DFT results

At the rVV10 level, YCuMnTe3 (space group Cmcm) shows a formation energy of -0.5 eV per atom.
At the r2SCAN level, a neutral germanium vacancy (site 3 of 3) in Pd2Ni12Ge7 (space group P-6, no. 174) (42 atoms per supercell) shows a DOS near EF (about ±0.4 eV) of 0.557 states/eV per atom.
At the PBEsol level, a (11-20) slab of RhPtCu2 (space group R3m, no. 160) (8.0 Å thick film) (remark: doubtful) shows a DOS near EF (about ±0.2 eV) of 1.270 states/eV per atom.
At the r2SCAN level, molybdenum at the silicon position in thortveitite-type Y2Si2O7 (substitution level 1/6) shows a substitutional energy of 4.7 eV.